[r²SCAN] CsSrP (space group Pnma, orthorhombic), (001) face: surface energy per unit area = 0.38 J/m2
[r²SCAN] InV2O5 (space group Cmcm, orthorhombic), (010) face: surface energy per unit area = 1.13 J/m2
[r²SCAN] Sr7CdAl12O24Se2 (space group R3m, rhombohedral), (01-12) face: surface energy per unit area = 1.21 J/m2
[r²SCAN] Mo2Si (space group I4/mcm), (101) surface: surface energy per unit area = 2.46 J/m2
[r²SCAN] CaZn2Sb2 (space group P-3m1), (10-11) surface: surface energy per unit area = 0.35 J/m2
[r²SCAN] Fe4Ni (space group R-3m, rhombohedral), (01-12) face: surface energy per unit area = 2.45 J/m2
[r²SCAN] Tb2MgGe2 (space group P4/mbm, tetragonal), (310) face: surface energy per unit area = 1.30 J/m2
[r²SCAN] Sn5Te6 (space group C2/m), (10-1) surface: surface energy per unit area = 0.17 J/m2
[r²SCAN] As2Se5 (space group Fdd2), (100) surface: surface energy per unit area = 0.24 J/m2
[r²SCAN] InTi3N2 (space group P63/mmc, hexagonal), (20-21) face: surface energy per unit area = 1.64 J/m2
[r²SCAN] Rb2NiO2 (space group I4/mmm, tetragonal), (211) face: surface energy per unit area = 0.28 J/m2
[r²SCAN] La5Mn5O16 (space group P1), (011) surface: surface energy per unit area = 1.28 J/m2
[r²SCAN] PbTi2O6 (space group C2/m, monoclinic), (110) face: surface energy per unit area = 0.88 J/m2
[r²SCAN] LaNi2SbAs (space group P4/nmm, tetragonal), (100) face, no spin: surface energy per unit area = 0.98 J/m2
[r²SCAN] PdGe2Si21O48 (space group C2, monoclinic), (110) face (remark: may be polar): surface energy per unit area = 1.71 J/m2
[r²SCAN] Ca8Zn7SnO16 (space group Cm, monoclinic), (001) face (remark: may be polar): surface energy per unit area = 0.88 J/m2
[r2SCAN+rVV10] zirconium oxysulfide (space group P213, cubic), (221) face: surface energy per unit area = 1.16 J/m2
[r²SCAN] Gd3GaN (space group Pm-3m, cubic), (310) face: surface energy per unit area = 1.24 J/m2
[r2SCAN+D4] PtHfTe4 (space group Pmn21, orthorhombic), (010) face: surface energy per unit area = 0.54 J/m2
[GGA-PBEsol] La3Ru8B6 (space group Fmmm, orthorhombic), (011) face: surface energy per unit area = 2.09 J/m2
[r2SCAN+rVV10] TiGeTe6 (space group C2/m, monoclinic), (40-1) face: surface energy per unit area = 0.18 J/m2
[r²SCAN] ordered ZnSiSb1.9375As0.0625 (space group C2, monoclinic), (111) face (remark: may be polar): surface energy per unit area = 0.70 J/m2
[r²SCAN] wadsleyite-type cobalt orthosilicate, (110) face: surface energy per unit area = 1.23 J/m2
[r²SCAN] Sr3Ga2O6 (space group I4/mmm, tetragonal), (001) face: surface energy per unit area = 0.75 J/m2
[r²SCAN] RuGa3 (space group P42/mnm, tetragonal), (111) face, another cut (remark: may be polar): surface energy per unit area = 1.39 J/m2
[r²SCAN] HfRhGe (space group Pnma), (001) surface: surface energy per unit area = 2.09 J/m2
[r²SCAN] K2MnSe2 (space group Ibam), (010) surface: surface energy per unit area = 0.21 J/m2
[r2SCAN+rVV10] AgAuGa2Te2Se2 (space group C2, monoclinic), (001) face: surface energy per unit area = 0.35 J/m2
[r²SCAN] Ti5Te8 (space group C2/m, monoclinic), (31-2) face: surface energy per unit area = 0.39 J/m2
[r2SCAN+rVV10] OsAl (space group Pm-3m), (210) surface: surface energy per unit area = 3.15 J/m2
[r²SCAN] Ti3TlC (space group Pm-3m), (100) surface: surface energy per unit area = 1.87 J/m2
[r²SCAN] ordered Na0.75Li0.25 (space group Immm, orthorhombic), (001) face: surface energy per unit area = 0.27 J/m2